Compound, Symmetry, Case, Functional, Result, expt.
CuAlO2, I-4m2, -, DFT-PBE, density 3.93 g/cm³; energy above competing phases 123 meV/atom; cohesive energy 5.22 eV/atom, "CuAlO2 (rhombohedral, R-3m): density = 5.104 g/cm³ (X-ray)"
Si3KrO6, I41/amd, -, DFT-r2SCAN, magnetic moment 0.0 μB per atom, -
KCuHg(CN)3, R-3m, -, r2SCAN+rVV10, magnetic moment 0.0 μB per atom, -
Na2ThS3, C2/c, -, HSEsol, volume 23 Å³ per atom, -
CsMnInF6, F-43m, -, r2SCAN+U, largest atomic moment 4.31 μB; magnetisation 0.00 T; lead of parallel spins over the best other order -4 meV per magnetic atom, -
Cs4TaS4I, Pmc21, -, DFT-r2SCAN, volume 46 Å³ per atom, -
La3InB, Pm-3m, (110) surface, DFT-r2SCAN, surface energy 0.8 J/m², -
Mg2BN2Br, C2/m, -, DFT-r2SCAN, shear modulus 18 GPa; Young's modulus 48 GPa, -
YTiTaO6, Pc, -, DFT-r2SCAN, computed least direct gap 3.97 eV, -
AcSn2Br7, P21/m, -, r2SCAN+rVV10, magnetic moment 0.0 μB per atom, -
YFe2Co3, R3m, -, DFT-r2SCAN, computed band gap 0.0 eV, -
Lu2MgSe4, Fd-3m, -, DFT-r2SCAN, formation energy -1.9 eV per atom, -